Computed values

[PBEsol] NiPt2Nb in I4/mmm (remark: without LO-TO splitting): highest Γ-point phonon frequency = 209 1/cm
[r²SCAN] nickeline (NiAs), -1.5% equibiaxial strain in (10-10) (remark: without LO-TO splitting): highest Γ-point phonon frequency = 303 1/cm
[SevenNet-l3i5 (machine-learned potential)] Al2Rh4MnCr in P4/mmm (remark: without LO-TO splitting): highest Γ-point phonon frequency = 337 1/cm
[PET-OMAD-S (machine-learned potential)] ZnMg4Se5 in R3m (remark: without LO-TO splitting): highest Γ-point phonon frequency = 323 1/cm
[PBEsol] B2 ZrCu, uniaxial ε_[111] = +4.5%, ε⊥ = 0 (remark: without LO-TO splitting): highest Γ-point phonon frequency = 155 1/cm
[PET-OMat-S (machine-learned potential)] ZnIn2PbAs4 in I-42m (remark: without LO-TO splitting): highest Γ-point phonon frequency = 212 1/cm
[MACE-MPA-0 (machine-learned potential)] AgCoBa2N in P4/mmm (remark: without LO-TO splitting): highest Γ-point phonon frequency = 617 1/cm
[SevenNet-l3i5 (machine-learned potential)] PdPtGeSi in Pm (remark: without LO-TO splitting): highest Γ-point phonon frequency = 352 1/cm